Computed values

Crystal & System & Functional & Remark & Ru-F distance in the transition state (breaking bond) [Å] & Magnitude of the transition state's imaginary frequency (rigid slab) [cm-1] & Net Bader charge on the adsorbate in the transition state [e] & Zero-point correction to the forward barrier [eV] \\
\hline
the reaction RuF5* → RuF4* + F* on Ru(0001) precovered with 4.9 C2H5 per nm² & 1.02 nm² cell & rev-vdW-DF2 & the layer has a lower arrangement that the search missed; the search may have missed a lower arrangement of the layer; further bonds break past the saddle & 2.65 & 120 & -1.84 & -0.03 \\